compound	symmetry	case	method	density of electronic states g(E) within roughly 0.4 eV on either side of the Fermi level [states/eV per atom]
Zr6InAl	P4/mmm	Pb_In, 1 in 4	DFT-PBEsol	0.939
Zn3In2Ge3N8	Cmm2	-	HSEsol	0.020